MS1 predicts that Ba3BiAsS8 [P3m1, #156] (remark: doubtful: the cell and its end members may not have kept one structure) has an excess enthalpy over a mechanical mixture of P-3m1 Ba3As2S8 and P-3m1 Ba3Bi2S8 of 9.126 meV per atom.